First-principles data

underdense amorphous InGaZnO4 of density 4.75 g/cm³, O atom (of a hydroxyl; neighbours Ga at 1.94 Å (which has 4 O), Zn at 2.19 Å (4 O), Zn at 2.21 Å (4 O); H at 0.989 Å; 0.99 Å from the defect) at interstitial H (charge +1; as a hydroxyl; nearest metals Ga at 2.4 Å, Ga at 2.6 Å, Zn at 2.7 Å, Zn at 2.9 Å and In at 3.2 Å), 1 eV smearing, energy calibration from the experimental ZnO peak position
functional: r2SCAN with a full core hole
remark: such values missed their lab check; a learned potential made the glass
onset of the O K-edge absorption (where the cross-section reaches 0.25 Mb): 533.75 eV
centroid of the O K-edge absorption (over 528 to 548 eV): 539.23 eV
peak energy of the O K-edge absorption (1st of 3 peaks): 535.3 eV
peak energy of the O K-edge absorption (2nd of 3 peaks): 537.9 eV
peak energy of the O K-edge absorption (3rd of 3 peaks): 539.4 eV